Calculated properties

Q: What does DFT (PBE) give for trigonal Na2ZrF6 (P-31m)?
A: The calculated E_gap is 7.00 eV.

Task: estimate the hybrid DFT (HSE06) result for monoclinic LiBeN (P2_1/c).
Answer: calculated E_gap 3.96 eV

Task: estimate the HSEsol result for monoclinic NaAs (P2_1/c).
Answer: calculated E_gap 1.20 eV

Q: What does DFT (r2SCAN) give for monoclinic Li3CuF6 (P2_1/c)?
A: The calculated E_gap is 2.09 eV.

Task: estimate the hybrid DFT (HSE06) result for rhombohedral ZnMoO4 (R-3).
Answer: calculated E_gap 4.88 eV
When ZnMoO4 (wolframite, P2/c) is measured, the band gap is 3.22 eV.

Q: What does hybrid DFT (HSE06) give for tetragonal LiYBe2F8 (I-4m2)?
A: The calculated E_gap is 10.59 eV.

Q: What does r²SCANh give for NaLi2BeAlS4 (Pc)?
A: The calculated E_gap is 3.99 eV.

Q: What does r²SCANh give for monoclinic PbS2O7 (C2/c)?
A: The calculated E_gap is 6.18 eV.

Task: estimate the DFT (PBE) result for CuGaF6 (R-3).
Answer: calculated E_gap 1.13 eV

Task: estimate the GW (G0W0@r²SCAN) result for orthorhombic Al2SiCN2 (Cmc2_1).
Answer: calculated E_gap 5.02 eV

Task: estimate the DFT (r2SCAN) result for orthorhombic MnZnGe (Pnma).
Answer: calculated E_gap 0.00 eV

Task: estimate the hybrid DFT (HSE06) result for orthorhombic BaSc2OF6 (Cmmm).
Answer: calculated E_gap 5.93 eV